First-principles data

Crystal, Case, Theory, Remark, Bader charge of the reacting Si atom at the transition state [e], Bader charge of the reacting Cu atom at the transition state [e]
methylated amorphous SiO2 with 2.8 Si-CH3/nm² and 1.4 OH/nm² (model of SiOCH), "reaction O-[C3H9Si]* + Cu(dmap)2 → O-Cu(dmap)* + [C3H9Si]dmap (Cu(dmap)2 = bis(1-dimethylamino-2-propoxo)copper) at a full inhibitor layer of (dimethylamino)trimethylsilane (bound by SiMe3(NMe2) + H* → SiC3H9* + C2H7N; 0.7 per nm²), 1.45 nm² cell", r2SCAN+rVV10, one patch of a glass that a learned potential made; the slab may have a lower form, 3.03, 1.08